formula & symmetry & theory & lowest optical phonon at the zone centre (negative if imaginary) [cm⁻¹] \\
\hline
CaRh2 & Fd-3m, #227 & MACE-MPA-0 (machine-learned potential) & 84.88 \\
MgTaAu6 & P4/mmm, #123 & SevenNet-0 (machine-learned potential) & 45.24 \\